[transition-state theory on ωB97M-V//r²SCAN+rVV10] β-Si3N4(0001) with 6.0 NH2 and 6.0 NH per nm², reaction N-Ti(NMe2)3* + NH3 → N-Ti(NH2)(NMe2)2* + HNMe2 (co-reactant's ligand exchange; following N-H* + Ti(NMe2)4 → N-Ti(NMe2)3* + HNMe2; the grafted Ti is bonded to one NH of the surface), 1.50 nm² cell (remark: r2SCAN+rVV10 missed its lab check on barriers): log10 of the rate of crossing the barrier in s⁻¹ (from the gas at 1 Torr, per free site, 100 °C) = -4.9, log10 of the rate of crossing the barrier in s⁻¹ (from the gas at 1 Torr, per free site, 200 °C) = -3.3, log10 of the rate of crossing the barrier in s⁻¹ (from the gas at 1 Torr, per free site, 300 °C) = -2.3, log10 of the rate of crossing the barrier in s⁻¹ (from the gas at 1 Torr, per free site, 400 °C) = -1.6, log10 of the rate constant of crossing the barrier in s⁻¹ (from the adsorbed state, 100 °C) = 2.5, log10 of the rate constant of crossing the barrier in s⁻¹ (from the adsorbed state, 200 °C) = 4.8
[rev-vdW-DF2] SiO surface species on a CoSi₂(111) slab with silicon termination: shortest bond from adsorbate O to surface Si = 1.71 Å, shortest bond from adsorbate Si to surface Co = 2.37 Å, shortest bond from adsorbate Si to surface Si = 2.52 Å, O-Si bond length within the adsorbate = 1.70 Å
[DFT (r2SCAN)] cubic scandium trialuminide (Al₃Sc) (Pm3̄m), Ni substitutional on Sc (remark: not checked against measurements): solution energy (against bulk Ni and bulk Sc) = 2.10 eV
[ωB97X-D3(BJ)] gaseous Si(CH3)(OCH3)3: dipole moment = 1.27 D
[harmonic transition-state theory on optB88-vdW//rev-vdW-DF2] CH₃NH* dissociation into CH₂NH* and H* on the Si-terminated C49-TiSi₂(021) surface (a < c < b) (remark: the same calculation in rev-vdW-DF2 missed its lab check on barriers; the surface itself rearranges): log10 of the backward rate constant in s⁻¹ (300 °C, per site at unit coverages) = 4.8
[transition-state theory on r²SCAN+rVV10] Cl-covered Co(0001) (7.1 Cl atoms per nm² on the terrace), etch step *CoCl + *Cl → CoCl2(g) (the Co is an adatom, and takes Cl from the terrace), 0.84 nm² surface cell (remark: not checked against measurements; the products lie above the transition state): log10 of the rate constant of crossing the barrier in s⁻¹ (25 °C) = 11.4, log10 of the rate constant of crossing the barrier in s⁻¹ (250 °C) = 11.8, log10 of the rate constant of crossing the barrier in s⁻¹ (600 °C) = 12.0
[r²SCAN + T-matrix and Boltzmann transport] zinc-blende Ge₀.₅Si₀.₅, O at an interstitial site, ordered model, charge q = 0 (remark: this method missed its lab check; the real, disordered material conducts heat much less well; rough, as an atom is too loosely held to be harmonic): lattice thermal conductivity at 300 K (1e17 defects/cm³) = 127 W/(m K), lattice thermal conductivity at 300 K (1e18 defects/cm³) = 124 W/(m K), lattice thermal conductivity at 300 K (1e19 defects/cm³) = 109 W/(m K), lattice thermal conductivity at 300 K (1e20 defects/cm³) = 63.8 W/(m K), lattice thermal conductivity at 300 K (1e21 defects/cm³) = 24.0 W/(m K)
[PBE0-D3(BJ)//ωB97X-D3(BJ)] gas-phase dissociative electron attachment e⁻ + HfCpCl2 → HfCpCl⁻ + Cl (remark: not checked against measurements): thermochemical threshold energy at 0 K = 4.62 eV
[r²SCAN+rVV10] a free-standing (-111) film of 2 cation layers cut from monoclinic (P21/c) HfO2, in-plane lattice relaxed, with areas as cut, bare (remark: this method missed its lab check): change from the bulk in the spacing between cation layers 1 and 2 (counted from the surface, mean of both faces) = 2.8 %
[DFT (r2SCAN)] InGaZnO₄ in a low-density amorphous state at 4.75 g/cm³, O atom (bonded to 1 In and 2 Ga; 3.15 Å from the defect) at interstitial H (charge -1; as a hydroxyl; nearest metals Zn at 2.4 Å, Zn at 2.4 Å, Zn at 2.5 Å, Zn at 2.5 Å and Ga at 2.6 Å) (remark: such values missed their lab check; a learned potential made the glass; it may ionize in a larger cell; metals trap two of the electrons, and in HSE06 such forms are almost never as stable as charge +1): quadrupole coupling C_Q of ¹⁷O = 3.95 MHz, field-gradient asymmetry η = 0.03
[DD-PBE0 on HSE06 geometries] α-quartz silica, Cr substitutional on Si, charge -1, spin 3/2, about C2 symmetry, nucleus: Si with 4 O at 1.57 to 1.63 Å, 3.2 Å from the atom with the most spin, mean of 2 alike: net spin on the atom (in its Voronoi cell) = 0.007 electrons
[r²SCAN-D4//ωB97X-D3(BJ)] gas-phase dissociative electron attachment e⁻ + Si(iPr)Cl2 → SiCl2 + iPr⁻ (remark: not checked against measurements): thermochemical threshold energy at 0 K = 2.22 eV